Calculated properties

Compound; Symmetry; Case; Theory; Remark; Result
Ga2GeO5; Pnnm; -; HISS; -; "theoretical widest gap in the density of states around EF 5.776 eV; theoretical HOMO-LUMO energy gap ΔEHL 5.776 eV"
Sc3Te2Se2; C2/m; -; PBEsol; -; ΔHf -1.51 eV atom⁻¹
Hf2SnS4Se2; P3m1; neutral S vacancy (site 3 of 4), 36-atom cell, from the pure elements; rVV10; -; formation enthalpy 1.43 eV
Cu4ZnAl; C2/m; (010)-oriented surface, 3.5 Å film; r2SCAN; doubtful; average DOS within approximately ±0.2 eV of the Fermi level 0.504 states/eV per atom
tetragonal silicon(IV) sulfide; -; Cr on the Si site, 1 in 8; HSE03; doubtful; theoretical widest gap in the density of states around EF 1.327 eV
RbP2H3O6; P-1; -; SevenNet-l3i5 (machine-learned potential); -; ΔHf -1.71 eV atom⁻¹
Cs2TiP2; Ibam; vanadium on the Ti site, 1 in 6; HSE06; -; energy of substitution 0.90 eV
double perovskite In2MnNiO6; -; (010)-oriented surface, 10.6 Å film; HSE06; -; E_vac − E_VBM 7.21 eV